Computed values

monoclinic vanadium(II) phosphate in C2/m, no. 12
functional: r²SCAN+U
density: 4.27 g/cm³

monoclinic Mg2Cd3S5 in C2/m, no. 12
functional: the RPA on the volume (on r²SCAN's orbitals)
volume by the RPA: 18.99 Å³ per atom

Y2Cu5Bi in P21/m
functional: r²SCAN
density: 7.85 g/cm³
energy above competing phases: 74 meV/atom
cohesive energy: 4.10 eV/atom
states at Fermi level: 0.37 per eV per atom

monoclinic Nb2VTe4 (20-1) surface in P21/m, no. 11
functional: r²SCAN+rVV10
surface energy: 0.7 J/m2

triclinic BaLaMnF7 in P-1, no. 2
functional: r²SCAN+U
density: 5.17 g/cm³
energy above competing phases: 15 meV/atom

cubic double perovskite Sr2AlSbO6
functional: r²SCAN+rVV10
formation energy: -2.9 eV/atom

monoclinic V8WGe (101) surface in P2/m, no. 10
functional: r²SCAN
surface energy: 2.7 J/m2

hexagonal W2Be2C3 (10-10) surface in P63/mmc, no. 194
functional: r²SCAN
surface energy: 2.2 J/m2

tetragonal Li4HgNiO3 in P4/mmm, no. 123, double counting: following, bands: pbesol, kelvin: 600
functional: PBEsol+DMFT at 600 K, paramagnetic
paramagnet's gap by DMFT: 0.0 eV
mass enhancement by DMFT: 1.14
electronic heat capacity coefficient γ by DMFT, per formula unit: 1.8 mJ/(mol K²)
paramagnet's largest lasting local moment along one axis by DMFT: 0.07 μB
largest instantaneous local moment along one axis by DMFT: 0.98 μB

Y3HfPt4SnBi3 in P-43m
functional: r²SCAN
density: 11.29 g/cm³
cohesive energy: 5.39 eV/atom
states at Fermi level: 0.01 per eV per atom

orthorhombic Cu2O(NO3)F in Fdd2, no. 43
functional: r²SCAN+rVV10
density: 4.27 g/cm³
energy above competing phases: 92 meV/atom
cohesive energy: 3.83 eV/atom

orthorhombic LuFe10Si2 in Immm, no. 71
functional: r²SCAN
magnetic moment: 1.8 μB/atom

V4MnFe2 in P4/mmm
functional: r²SCAN
magnetic moment: 0.2 μB/atom

BaSn2As2 in R-3m
functional: r²SCAN+rVV10
magnetic moment: 0.0 μB/atom

AgCu2AsS4 in I-42m, (111) surface
functional: r²SCAN+rVV10
remark: may be polar
surface energy: 0.5 J/m2

tetragonal NbMoMn4AlSn (100) surface in P4/mmm, no. 123
functional: r²SCAN+rVV10
surface energy: 1.9 J/m2

LiMo3Se3 in P-3
functional: r²SCAN+rVV10
bulk modulus: 36 GPa

triclinic lithium iron(III) pyrophosphate in P-1, no. 2
functional: r²SCAN+U
bulk modulus: 78 GPa

RhHfO2(BO3) in Pna21
functional: r²SCAN
volume: 10 Å³/atom

orthorhombic Ca3Zn2S5 (101) surface in Pnma, no. 62
functional: r²SCAN
surface energy: 1.2 J/m2

orthorhombic Mg6As in Pmmn, no. 59
functional: r²SCAN
density: 2.27 g/cm³
energy above competing phases: 51 meV/atom
cohesive energy: 2.11 eV/atom
states at Fermi level: 0.29 per eV per atom

Al8Cr3O15 in P2/m
functional: r²SCAN+U
volume: 10 Å³/atom

tetragonal LuMn2Al4 in I4/mmm, no. 139
functional: r²SCAN
volume: 16 Å³/atom

monoclinic niobium monofluoride in C2/m, no. 12
functional: r²SCAN
volume: 14 Å³/atom